DFT results

| crystal | symmetry | system | functional | migration barrier for interstitial Cu, by a learned potential [eV] | migration barrier for interstitial Cu in all three directions, by a learned potential [eV] |
|---|---|---|---|---|---|
| pyrochlore Ca₂O₇Sb₂ | - | ion: Cu, by: interstitial | the learned potential PET-MAD (on structures that it relaxed and DFT didn't) | 2.42 | 2.42 |
| LuO₄Pa | P4/mmm, tetragonal | ion: Cu, by: interstitial | the learned potential PET-MAD (on structures that it relaxed and DFT didn't) | 2.14 | 2.14 |